DFT results

[DFT (LDA)] WPt2Ge3 (tungsten platinum germanide) [Pmc2_1], (010) surface plane, 9.3 Å film: N(E) within ~0.2 eV of E_F = 0.692 states/eV per atom
[PET-MAD-S 1.6 (machine-learned potential)] Ge8SnSi [Cm]: G_VRH = 36.28 GPa, VRH Young's modulus = 90.73 GPa, max. Γ phonon freq. (computed cell) = 374.7 cm^-1, energy of mixing ΔE_mix (reference states: Ge4Si and Ge4Sn, both in space group C2/m) = 10.68 meV/atom, ν_H = 0.251, Vickers hardness predicted by an empirical model = 5.478 GPa
[optB88-vdW] Ti3PtSi4 (titanium platinum silicide) [Pm], molybdenum on the titanium site (site 3 of 3), 1 in 12: N(E) within ~0.4 eV of E_F = 0.604 states/eV per atom
[DFT-HSE06] CsLiPbSe2 (cesium lithium lead selenide), (001)-oriented film, about 10 Å thick (on the ordered crystal's own axes), with K for the outermost Cs: calculated bandgap = 2.09 eV